Computed values

According to rev-vdW-DF2, the band of the torsion of OH bonded to Si (one mode per cell) at the reacting site before the step O-H* + O-Ru(EtCp)* → (O)2Ru* + EtCpH (earlier: Ru(EtCp)(dmpd) binds at O-H and loses dmpd as Hdmpd; dmpd = 2,4-dimethylpentadienyl) on amorphous SiO2 with 4.1 OH per nm² (1.5 nm² cell) (remark: not checked against measurements; one small patch, and a learned potential made the glass) has an infrared band strength per cell for out-of-plane polarisation of 0.1 km/mol.
According to GGA-PBEsol, the band of the rock of NH2 bonded to Si (3 modes per cell) at the reacting site before the step N-H* + Mo(NtBu)2(NMe2)2 → N-Mo(NtBu)2(NMe2)* + HNMe2 on β-phase Si₃N₄ (0001) surface with areal densities of 6.0 NH₂/nm² and 6.0 NH/nm² (A_cell = 1.5 nm²) (remark: not checked against measurements) has an infrared band strength per cell for out-of-plane polarisation of 1.7 km/mol.
At the r2SCAN+rVV10 level, the band of the rock of BH2 bonded to two Ge (mixed with the twist of BH2 bonded to two Ge; one mode per cell) at the reacting site after the step B2H6(g) → BH3* + BH3(g) (at two bonded surface atoms (bare Ge and bare Ge)) on otherwise H-terminated Si(110) (A_cell = 1.3 nm²) (remark: not checked against measurements; the product may have lower forms) shows an infrared band strength per cell for out-of-plane polarisation of 0.7 km/mol.